Computed values

With r2SCAN, we obtain for Cu2CdSnSeS3 in P1, triclinic (on the lattice of Cu2CdGeSeS3) a computed energy gap of 0.36 eV. When PtS (tetragonal, B17, P42/mmc) is measured, the band gap is 0.64 eV (polycrystal, thermal gap, p-type). With M06-SX, we obtain for PtS in P63mc a computed energy gap of 0.00 eV. With LDA, we obtain for Cu3Au-type Pt3Sn a computed energy gap of 0.00 eV. Calculations on C4O6 in P21/c, monoclinic with CAM-B3LYP yield a computed energy gap of 8.09 eV. Calculations on ordered AlP0.625As0.375 in Pm, monoclinic with HISS yield a computed energy gap of 2.36 eV. When Si0.5Ge0.5 (alloy, amorphous) is measured, the optical gap is 1.45 eV (film, hydrogenated a-Si,Ge:H, about 50 at.% Ge, glow discharge, Tauc plot). Calculations on SiGe in P-6m2 with HSE03 yield a computed energy gap of 0.78 eV. Calculations on Ga3B5N6Sb2 in Pm, monoclinic (at 7.5 GPa) with HSE06 yield a computed energy gap of 0.00 eV. Calculations on AgYIn2I6 in R3 (on the lattice of KYIn2I6) with r2SCANh yield a computed energy gap of 3.27 eV. Experiment gives MoAl2 (phase not stated) a band gap of 0 eV (metallic, no gap). With HISS, we obtain for MoAl2 in I4/mmm, tetragonal a computed energy gap of 0.00 eV. Calculations on MgAgCl3 in P21/m, monoclinic with AK13 yield a computed energy gap of 4.80 eV. With optB86b-vdW, we obtain for fergusonite lutetium niobate in C2/c, monoclinic (+4.5% biaxial strain in the (001) plane) a computed energy gap of 3.66 eV. With optPBE-vdW, we obtain for MnCoSb3 in Cmmm, orthorhombic (on the lattice of MnCoBi3) a computed energy gap of 0.00 eV. With vdW-DF3-opt1, we obtain for Hf2N2Se in Immm, orthorhombic a computed energy gap of 1.97 eV. Calculations on NaCuIn2Se4 in I-42m (on the lattice of AgCuIn2Se4) with HSEsol yield a computed energy gap of 1.05 eV. With r2SCAN, we obtain for VAg8 in I4/mmm, tetragonal (spins alternating (001) planes) a computed energy gap of 0.00 eV. With PBEsol, we obtain for ordered Mg0.4Hg0.4Zn0.2Se in Imm2, orthorhombic a computed energy gap of 0.57 eV. Calculations on copper carbodiimide (CuCN2) in R-3m, rhombohedral (-4.5% uniaxial strain along [0001], other dimensions held) with r2SCAN+D3(BJ) yield a computed energy gap of 0.00 eV. With r2SCAN, we obtain for Pb2TcO4 in I4/mmm, tetragonal a computed energy gap of 0.00 eV. With HSE06, we obtain for ordered SrPb2O2Br0.5Cl1.5 in P1, triclinic (-2% biaxial strain in the (001) plane) a computed energy gap of 3.20 eV. Calculations on HfSn2PtS8 in P3m1, trigonal (+2.4% biaxial strain in the (0001) plane) with B1WC yield a computed energy gap of 1.53 eV. With r2SCAN+D4, we obtain for C4H9Sb7 in P21/m, monoclinic a computed energy gap of 0.00 eV. With PBEsol, we obtain for AgZnIn2 in R-3m, rhombohedral (-1.2% biaxial strain in the (0001) plane) a computed energy gap of 0.00 eV. With PBEsol, we obtain for ordered Mg0.25Hg0.5Zn0.25Te in Pmm2, orthorhombic (-1% uniaxial strain along [001]) a computed energy gap of 0.34 eV. With HSEsol, we obtain for CaSnAs2O8 in C2/m, monoclinic a computed energy gap of 4.11 eV. Calculations on Ti5In3 in Cmmm (on the lattice of Ti5Mg3) with PBEsol yield a computed energy gap of 0.00 eV. Calculations on nitric oxide (NO) in P21/c, monoclinic with GW (G0W0 from HSE06) yield a computed energy gap of 7.68 eV. Calculations on TaCuAl in Imma, orthorhombic with v2-sregTM yield a computed energy gap of 0.00 eV. Experiment gives LaTiO3 (phase not stated) a band gap of 0.2 eV (Mott insulating phase, approximate). Calculations on cubic LaTiO3 in Pm-3m with HSE06 yield a computed energy gap of 0.00 eV. With HSE06, we obtain for ordered RbSr0.5Ca0.5As0.5P0.5 in Pm, monoclinic (+3% uniaxial strain along [100]) a computed energy gap of 1.82 eV. Calculations on TiMo2TaSi4 in Pmm2 (+1.2% biaxial strain in the (100) plane) with PBEsol yield a computed energy gap of 0.00 eV. When AsSe (amorphous) at ambient pressure is measured, the optical gap is 1.55 eV (298 K, photon energy where absorption coefficient is about 8 cm-1, optical transmission). With rSCAN, we obtain for arsenic monoselenide (AsSe) in Cmc21, orthorhombic (at 4.5 GPa) a computed energy gap of 0.00 eV. With HSE06, we obtain for La5Cd2Sn in I4/mcm, tetragonal (on the lattice of La5Zn2Sn) a computed energy gap of 0.00 eV.